AM05 run on wurtzite cadmium(II) oxide (P63mc, No. 186), under uniaxial strain of +2% in the [11-20] direction finished: theoretical band gap = 0.00 eV; vs lab value: unstrained CdO (phase not stated): band gap 0.84 eV (100 K, indirect, thermoreflectance)
DFT-HSE06 run on tetragonal Ca2ScPt7P3 (I-4m2, No. 119) finished: theoretical band gap = 0.00 eV
DFT-HSE06 run on K2Ag3Br5 (C2/m) finished: theoretical band gap = 3.24 eV
revM06 run on monoclinic AlBNP (C2/m, No. 12), under an applied pressure of 15 GPa finished: theoretical band gap = 3.31 eV
DFT-r2SCAN run on orthorhombic Pt2CoPdNi4Si4 (Pmm2, No. 25) finished: theoretical band gap = 0.00 eV
GW (G0W0@r2SCAN) run on orthorhombic TlVF8 (Amm2, No. 38), uniaxially strained by +2% along [001], zero transverse strain finished: theoretical band gap = 4.01 eV
GW (G0W0@r2SCAN) run on monoclinic C4H10F4GeS2 (P21/c, No. 14) finished: theoretical band gap = 7.82 eV
DFT-HSE06 run on SnGeSeTe (R3m), +3% uniaxial strain along [0001], other dimensions held finished: theoretical band gap = 0.34 eV
TPSSh run on rhombohedral Al6Si5 (R-3c, No. 167) finished: theoretical band gap = 1.04 eV
DD-r2SCANH run on CaZrSeO6 (P312), on the lattice of CaZrTeO6 finished: theoretical band gap = 4.38 eV
evGW@r2SCAN run on InB3N2P2 (Pmm2), +3% biaxial strain in the (010) plane, other dimensions held finished: theoretical band gap = 0.58 eV
PBE0 run on kawazulite (Bi2Te2Se), under uniaxial strain of +3% in the [11-20] direction finished: theoretical band gap = 0.98 eV; vs lab value: unstrained Bi2Te2Se (R-3m): band gap 0.3 eV